Computed values

compound  space group  method  real part of the dielectric function at 633 nm  imaginary part of the dielectric function at 633 nm
Al$_{13}$Ag$_2$  No. 2  DFT (r2SCAN)  -37  29
Y2Mg  Cmcm  DFT (r2SCAN)  -1.1  21
Al$_3$GaPd$_4$  No. 166  DFT (r2SCAN)  -6.6  1.7
Al$_{20}$V$_2$Er  No. 227  DFT (r2SCAN)  -13  30
AlNiLu  No. 189  DFT (r2SCAN)  3.0  17
Sn4SbTe2Se  P2/m  r2SCAN+rVV10  -20  43
Al$_5$Ti$_3$  No. 47  DFT (r2SCAN)  -0.35  21
ZnMg$_4$Sr$_5$  No. 123  DFT (r2SCAN)  -5.1  11
Fe2Co5Ir  I4/mmm  DFT (r2SCAN)  -3.9  21
Ni$_5$HfSb  No. 123  DFT (r2SCAN)  -8.9  40
Ga$_4$AuPd  No. 141  DFT (r2SCAN)  -10  13
Sr3RhTi2O9  P-3m1  DFT (r2SCAN)  6.6  1.7
Y2NiPd  P21/m  DFT (r2SCAN)  -2.2  18
NdHg2  P6/mmm  DFT (r2SCAN)  -4.3  20
ScIr2Al2  P4/mbm  DFT (r2SCAN)  -3.1  14
Zn$_8$RhCa$_3$  No. 160  DFT (r2SCAN)  -6.8  19
In$_2$AuPd$_2$  No. 127  DFT (r2SCAN)  -4.6  18
AlZn$_3$Ag$_4$  No. 123  DFT (r2SCAN)  -12  18
BiMnCr2O8  Cmmm  r2SCAN+U  8.0  3.0
Al$_8$Pt$_6$Mg  No. 148  DFT (r2SCAN)  0.80  9.8
Al$_2$CuNi$_4$  No. 11  DFT (r2SCAN)  -6.4  17
ScAu2Zn4  P42/mnm  DFT (r2SCAN)  -5.8  20
Mg2InGa  P4/mmm  DFT (r2SCAN)  -9.1  24
Mo$_2$Nb$_6$Ta  No. 12  DFT (r2SCAN)  -2.9  23